{"formula": "Ni2GeO4", "sg": "Fd-3m", "case": "V substituting for Ge, 1 in 4", "xc": "DFT-PBEsol", "net spin magnetic moment per cell [μ_B]": 15, "largest local magnetic moment (spin contribution) [μ_B]": 1.522}